Simulation summary

crystal; space group; system; method; remark; ¹⁷⁷Hf isotropic hyperfine parameter a_iso [MHz]; dipolar ¹⁷⁷Hf hyperfine coupling constant T (A∥ = a_iso + 2T) [MHz]
monoclinic HfO2; P21/c; Ca on Hf's site next to S on O's site, charge -1, spin 1/2, on the O site with 3 Hf at a mean 2.08 Å, about C1 symmetry, nucleus: Hf with 7 O at 2.05 to 2.25 Å and 1 S at 2.75 Å, 2.75 Å from the atom with the most spin; PBEsol on HSE06 geometries; "this charge is never the stable one; the isotropic part lacks core polarization"; -9.17; 0.23
ordered Hf₀.₅Zr₀.₅O₂; No. 7; aluminum-fluorine pair (Al_Zr–F_O), polar orthorhombic phase, Hf and Zr in alternate (001) planes, charge -1, spin 1/2, on the O site with 1 Hf and 2 Zr at a mean 2.11 Å, about C1 symmetry, nucleus: Hf with 7 O at 2.05 to 2.28 Å, 3.29 Å from the atom with the most spin; PBEsol on HSE06 geometries; "hardly checked against measurements for such a metal; the isotropic part lacks core polarization"; -4.76; 4.24